| compound | space group | case | functional | remark | result |
|---|---|---|---|---|---|
| GaAl7N8 | Cm | Fe substitutional on Al (Fe_Al), ordered compound, not a random alloy, Wyckoff site 2a, 4 × N at d_avg = 1.90 Å, Δμi = 0 for every element i (relative to the pure element) | r2SCAN with HSE06 band edges | not checked against measurements | formation energy with Fermi level in mid gap 3.57 eV; most stable charge with Fermi level in mid gap 0.00 e |
| ZnSe | - | Cu interstitial (Cu_i), each chemical potential set to the energy per atom of the pure element | r2SCAN with HSE06 band edges | a lower state may be missing; not checked against measurements | formation energy with Fermi level in mid gap 1.33 eV; most stable charge with Fermi level in mid gap 1 e |
| GaAs | - | P substitutional on As (P_As), each chemical potential set to the energy per atom of the pure element | r2SCAN with HSE06 band edges | not checked against measurements | formation energy with Fermi level in mid gap -0.10 eV; most stable charge with Fermi level in mid gap 0.00 e |
| In3AlAs4 | P-43m | Si on In's site, an ordered alloy, with the pure elements as reservoirs | HSE06 hybrid DFT | not checked against measurements | formation energy with Fermi level in mid gap 0.57 eV; most stable charge with Fermi level in mid gap 1 e; formation energy with Fermi level at valence band top (charge +1) 0.05 eV |
| zinc-blende InAs | F-43m | Na on In's site, with the pure elements as reservoirs | rev-vdW-DF2 with HSE06 band edges | not checked against measurements | formation energy with Fermi level in mid gap 1.93 eV; most stable charge with Fermi level in mid gap -1 e |
| rutile (TiO2) | - | Ta substitutional on Ti (Ta_Ti), each chemical potential set to the energy per atom of the pure element | rev-vdW-DF2 with HSE06 band edges | not checked against measurements | formation energy with Fermi level in mid gap -0.42 eV; most stable charge with Fermi level in mid gap 1 e |
| CuAu-ordered GaAlAs2 | P-4m2 | Be on Al's site, an ordered alloy, with the pure elements as reservoirs | r2SCAN with HSE06 band edges | not checked against measurements | formation energy with Fermi level in mid gap 0.72 eV; most stable charge with Fermi level in mid gap -1 e |
| rhombohedral YOF | R-3m | S substitutional on O (S_O), each chemical potential set to the energy per atom of the pure element | HSE06 hybrid DFT | not checked against measurements | formation energy with Fermi level in mid gap 4.49 eV; most stable charge with Fermi level in mid gap 0.00 e; formation energy with Fermi level at valence band top (charge +2) 0.46 eV; formation energy with Fermi level at valence band top (charge 0) 4.49 eV; formation energy with Fermi level at valence band top (charge -1) 10.54 eV; formation energy with Fermi level at valence band top (charge -2) 16.73 eV |